DFT results

We ran r2SCAN on Mn1 Te2 Ti6 [P-62m] and found that its size of the spin moment per manganese atom with spin-orbit interaction included is 2.32 μ_B and its net spin moment μS from a spin-orbit calculation is 3.07 μB per formula unit.

When Ni1 Pt1 Rh1 Zn1 [F-43m] is calculated with r2SCAN, the size of the spin moment per nickel atom with spin-orbit interaction included is 1.08 μ_B, the size of the spin moment per rhodium atom with spin-orbit interaction included is 0.68 μ_B, the size of the spin moment per platinum atom with spin-orbit interaction included is 0.27 μ_B and the net spin moment μS from a spin-orbit calculation is 1.90 μB per formula unit.

When Br1 O4 Yb3 [Cmcm] is calculated with r2SCAN, the size of the spin moment per ytterbium atom with spin-orbit interaction included is 0.85 μ_B and the net spin moment μS from a spin-orbit calculation is 2.74 μB per formula unit.

We ran r²SCAN+rVV10 on Sb1 Te2 Ti2 [R-3m] and found that its size of the spin moment per titanium atom with spin-orbit interaction included is 0.46 μ_B.

When Ni1 O6 Pb1 Te1 [P-31c] is calculated with r²SCAN+U, the size of the spin moment per nickel atom with spin-orbit interaction included is 1.75 μ_B.

When Al3 Co2 Pt1 [P4/mmm] is calculated with r2SCAN, the size of the spin moment per cobalt atom with spin-orbit interaction included is 0.93 μ_B.

When Cs1 O1 Se2 U1 [P2_1/m] is calculated with r²SCAN+rVV10, the size of the spin moment per uranium atom with spin-orbit interaction included is 0.76 μ_B.

We ran r²SCAN+rVV10 on Cl6 Cs2 Cu2 Tl1 [C2/m] and found that its size of the spin moment per copper atom with spin-orbit interaction included is 0.32 μ_B and its net spin moment μS from a spin-orbit calculation is 1.00 μB per formula unit.

When Tl2Cu(CO3)2 [P21/c] is calculated with r2SCAN, the size of the spin moment per copper atom with spin-orbit interaction included is 0.66 μ_B.

We ran r2SCAN on Cm2PN4 [Pnma] and found that its abs(ms) on Cm (SOC) is 6.08 μ_B, its size of the spin moment per nitrogen atom with spin-orbit interaction included is 0.13 μ_B and its net spin moment μS from a spin-orbit calculation is 12.66 μB per formula unit.

When Y2CoIr4Si3 [P-4m2] is calculated with r2SCAN, the size of the spin moment per cobalt atom with spin-orbit interaction included is 2.01 μ_B and the net spin moment μS from a spin-orbit calculation is 2.00 μB per formula unit.

We ran r²SCAN+rVV10 on Cs1 I6 Rb1 Tc1 [P312] and found that its size of the spin moment per technetium atom with spin-orbit interaction included is 2.32 μ_B.

We ran r²SCAN+U+rVV10 on Br6 Fr1 V2 [C2/m] and found that its size of the spin moment per vanadium atom with spin-orbit interaction included is 2.26 μ_B and its net spin moment μS from a spin-orbit calculation is 5.00 μB per formula unit.

When Cs1 I6 Pu1 Tl2 [R3] is calculated with r²SCAN+U, the size of the spin moment per plutonium atom with spin-orbit interaction included is 4.77 μ_B and the net spin moment μS from a spin-orbit calculation is 4.86 μB per formula unit.

When Cu1 Fe1 Sb1 [P4/nmm] is calculated with r2SCAN, the size of the spin moment per iron atom with spin-orbit interaction included is 2.81 μ_B and the net spin moment μS from a spin-orbit calculation is 2.60 μB per formula unit.

We ran r²SCAN+U on Li2 Mg1 O4 Pu1 [I-4m2] and found that its size of the spin moment per plutonium atom with spin-orbit interaction included is 3.35 μ_B.